Computed values

1. cubic AlP(110)/hexagonal PbI2(0001) [4H polytype], lattice match 2: r²SCAN+rVV10 work of separation 0.210 J/m², shortest distance across 3.62 Å, interface dipole 0.321 eV
2. Ir(001) on corundum-structured Ga2O3(0001): r²SCAN+rVV10 (remark: this method failed a lab check: a work of adhesion's change between two substrates) work of separation 1.45 J/m², work of adhesion (at most twice the metal's surface energy) 1.45 J/m², contact angle 126 degrees
3. P6/mmm MgB2(0001) on Fm-3m Na2O(110), fit 4: r²SCAN+rVV10 (remark: this method failed a lab check: work of separation) work of separation 2.34 J/m²
4. hexagonal Hf5Si3(10-10)/hexagonal WC(11-20), lattice match 2: r²SCAN+rVV10 work of separation 4.51 J/m², shortest distance across 2.19 Å, contact potential -1.03 eV